1. O<sub>2</sub>Te (space group Fdd2, No. 43), Sb substitutional on Te: r²SCAN with HSE06 band edges number of unpaired electrons per defect of charge +1 0.00, number of unpaired electrons per defect of charge 0 1, number of unpaired electrons per defect of charge -1 0.00
2. Ga<sub>2</sub>O<sub>4</sub>Sr (space group P2<sub>1</sub>/c, No. 14), Li substitutional on Sr, Wyckoff 4e, x = 0.22, y = 0.61, z = 0.23: r²SCAN with HSE06 band edges (remark: further charges may be stable) emission FWHM at 300 K for electron capture in charge state 0 0.73 eV
3. (10-11)-oriented GeNa<sub>2</sub>O<sub>6</sub>Te surface (space group P-31c, No. 163), O termination above Na, from the bulk band edges: DFT-HSE06 IP 8.02 eV
4. θ-Al<sub>2</sub>O<sub>3</sub> (space group C2/m, No. 12), F substitutional on O, 4i site at (0.16, 0, 0.61), under the growth conditions most favorable for the defect: r²SCAN with HSE06 band edges (remark: further charges may be stable) formation energy in the +1 charge state with the Fermi level at the valence band maximum -3.55 eV, formation energy in the -1 charge state with the Fermi level at the valence band maximum 8.71 eV